interstitial O near the Al2O3/GaN(0001) interface, 2.2 Å into the GaN from interface 1, the Ga face, (0001), of GaN against Al2O3, bonded to 4 Ga at charge +2, bonded to 3 Ga at charge -2 by HSE06 (remark: one site in one model; includes a wider rearrangement of the stack; the defect moves or rebonds away from this site; its depth differs with its charge; this method missed its lab check; includes rebonding) -> defect level above the GaN VBM for a change of charge from +2 to +1 with atoms frozen in the initial-state geometry 2.50 eV, relaxation energy after the vertical transition from charge +2 to +1 1.54 eV, ΔQ between the relaxed geometries of charge states +2 and +1 19.8 amu^½ Å